Calculated properties

MACE-MPA-0 (machine-learned potential) run on Tl4SbPBi2 (I-4) finished: shear modulus (Hill average) = 4.59 GPa, Young's modulus (Hill average) = 13.14 GPa, elastic constant C11 = 39.03 GPa, elastic constant C12 = 28.94 GPa, elastic constant C13 = 28.44 GPa, elastic constant C33 = 38.00 GPa
PET-MAD-S 1.6 (machine-learned potential) run on Ca4AuCu (I422, no. 97) finished: shear modulus (Hill average) = 15.87 GPa, Young's modulus (Hill average) = 41.17 GPa, elastic constant C11 = 60.99 GPa, elastic constant C12 = 23.32 GPa, elastic constant C13 = 20.71 GPa, elastic constant C33 = 53.78 GPa
PET-OMat-S (machine-learned potential) run on CdTlSbTe (R3m, no. 160) finished: shear modulus (Hill average) = 12.37 GPa, Young's modulus (Hill average) = 32.90 GPa, elastic constant C11 = 52.82 GPa, elastic constant C12 = 23.75 GPa, elastic constant C13 = 19.59 GPa, elastic constant C33 = 57.76 GPa
GGA-PBEsol run on MgAg2SnSSe3 (Cm) finished: shear modulus (Hill average) = 13.28 GPa, Young's modulus (Hill average) = 36.79 GPa, Poisson's ratio (Hill average) = 0.385, longitudinal speed of sound in a polycrystal = 3.754 km/s, transverse speed of sound in a polycrystal = 1.621 km/s, elastic Debye temperature = 184.6 K
PET-OMAD-S (machine-learned potential) run on NaBeAs (P-6m2, no. 187) finished: shear modulus (Hill average) = 29.01 GPa, Young's modulus (Hill average) = 70.32 GPa, elastic constant C11 = 144.2 GPa, elastic constant C12 = 29.89 GPa, elastic constant C13 = 3.41 GPa, elastic constant C33 = 54.50 GPa
PET-MAD-S 1.6+D3(BJ) (machine-learned potential) run on K5H4F (Immm) finished: shear modulus (Hill average) = 14.00 GPa, Young's modulus (Hill average) = 33.49 GPa, Poisson's ratio (Hill average) = 0.196, longitudinal speed of sound in a polycrystal = 4.608 km/s, transverse speed of sound in a polycrystal = 2.833 km/s, elastic Debye temperature = 338.4 K
GGA-PBEsol run on Be2Si2Bi3Sb (C2, no. 5) finished: shear modulus (Hill average) = 34.10 GPa, Young's modulus (Hill average) = 84.53 GPa, Poisson's ratio (Hill average) = 0.239, longitudinal speed of sound in a polycrystal = 3.897 km/s, transverse speed of sound in a polycrystal = 2.281 km/s
MACE-MPA-0 (machine-learned potential) run on Y2ZrZn (P4mm) finished: shear modulus (Hill average) = 28.07 GPa, Young's modulus (Hill average) = 71.25 GPa, elastic constant C11 = 88.31 GPa, elastic constant C12 = 29.89 GPa, elastic constant C13 = 39.73 GPa, elastic constant C33 = 68.92 GPa
SevenNet-0 (machine-learned potential) run on SrPtH4 (Immm, no. 71) finished: shear modulus (Hill average) = 6.63 GPa, Young's modulus (Hill average) = 18.73 GPa, Poisson's ratio (Hill average) = 0.413, longitudinal speed of sound in a polycrystal = 2.740 km/s, transverse speed of sound in a polycrystal = 1.056 km/s, elastic Debye temperature = 150.3 K
PET-MAD-S 1.6 (machine-learned potential) run on ordered In0.25Ga0.25Al0.5Sb (I-4, no. 82) finished: shear modulus (Hill average) = 24.54 GPa, Young's modulus (Hill average) = 62.84 GPa, elastic constant C11 = 69.35 GPa, elastic constant C12 = 36.38 GPa, elastic constant C13 = 36.89 GPa, elastic constant C33 = 69.63 GPa
SevenNet-0 (machine-learned potential) run on Y3AlAs4 (R3m, no. 160) finished: shear modulus (Hill average) = 12.38 GPa, Young's modulus (Hill average) = 34.43 GPa, elastic constant C11 = 71.05 GPa, elastic constant C12 = 39.59 GPa, elastic constant C13 = 41.55 GPa, elastic constant C33 = 84.27 GPa
GFN1-xTB (tight binding) run on ordered Ga0.2Al0.8P (I-4, no. 82) finished: shear modulus (Hill average) = 36.21 GPa, Young's modulus (Hill average) = 91.42 GPa, elastic constant C11 = 105.5 GPa, elastic constant C12 = 39.94 GPa, elastic constant C13 = 47.10 GPa, elastic constant C33 = 97.24 GPa
PET-MAD-S 1.6+D3(BJ) (machine-learned potential) run on Li3TaSSe3 (R3m, no. 160) finished: shear modulus (Hill average) = 5.79 GPa, Young's modulus (Hill average) = 14.86 GPa, elastic constant C11 = 18.37 GPa, elastic constant C12 = 5.11 GPa, elastic constant C13 = 9.81 GPa, elastic constant C33 = 16.76 GPa
MACE-MPA-0 (machine-learned potential) run on ZnLaSn (P4/nmm) finished: shear modulus (Hill average) = 21.13 GPa, Young's modulus (Hill average) = 56.13 GPa, elastic constant C11 = 75.31 GPa, elastic constant C12 = 35.23 GPa, elastic constant C13 = 41.43 GPa, elastic constant C33 = 117.0 GPa
PET-OMat-S+D3(BJ) (machine-learned potential) run on Na4Ag2BrCl5 (Cmmm) finished: shear modulus (Hill average) = 14.07 GPa, Young's modulus (Hill average) = 36.93 GPa, highest zone-centre vibration of the computed cell = 197.4 cm⁻¹, energy of mixing from Na2AgCl3 and Na2AgBr3 in the I4/mmm structure = -5.464 meV/atom, Poisson's ratio (Hill average) = 0.313, longitudinal speed of sound in a polycrystal = 3.807 km/s
PET-OMat-S+D3(BJ) (machine-learned potential) run on ScInAl2N4 (P-4m2) finished: shear modulus (Hill average) = 67.36 GPa, Young's modulus (Hill average) = 177.7 GPa, elastic constant C11 = 291.7 GPa, elastic constant C12 = 63.61 GPa, elastic constant C13 = 137.6 GPa, elastic constant C33 = 210.2 GPa